Calculated properties

Compound, Space group, System, Theory, Remark, Result
C2TaTi3, P6_3/mmc, -, SevenNet-0 (machine-learned potential), without LO-TO splitting, highest Γ-point phonon frequency 663 cm-1
In2Rh, Cmc2_1, uniaxial strain ∥ [001]: -3%, HSE, without LO-TO splitting, highest Γ-point phonon frequency 230 cm-1
InMg5Pd, P4/mmm, -, rev-vdW-DF2, -, formation energy -0.3 eV per atom
PbAtI, Cm, -, BEEF-vdW, -, formation energy -0.9 eV per atom
Ge3SeSnTe3, Pm, -, r2SCAN+rVV10+SOC, -, V/N 28 Å3/atom
B4NbZr, Pmma, superlattice with 2/2 periodicity, HSE, -, theoretical band-gap energy 0.0 eV
Cu2MgY, P6_3/mmc, -, GGA-PBEsol, -, "near-Fermi-level density of states (DOS, window half-width ≈ 0.2 eV) 0.758 states/eV per atom; G_H 32.77 GPa; Young's modulus (Voigt–Reuss–Hill average) 86.24 GPa; elastic stiffness coefficient c11 116.7 GPa; elastic stiffness coefficient c12 58.96 GPa; elastic stiffness coefficient c13 55.71 GPa"
Ga2Ge3La4Si3, C2, -, SevenNet-0 (machine-learned potential), doubtful: it relaxed to a cell whose proportions differ from the given one's by over 8%, V/N 23 Å3/atom
Ca2CdO6Se, R-3, -, LDA, doubtful: it includes the strain energy of another functional's geometry, formation energy -2.1 eV per atom
N4NbZr3, Pm-3m, -, r²SCAN, doubtful: the cell and its end members may not have kept one structure, energy relative to the composition-weighted average of ZrN and NbN in their Fm-3m forms 11.79 meV atom⁻¹
CaInLi2, Fm-3m, -, GGA-PBEsol, -, theoretical band-gap energy 0.0 eV
Cd3Mg3Se5Te, P3m1, -, PBEsol0+SOC, -, V/N 28 Å3/atom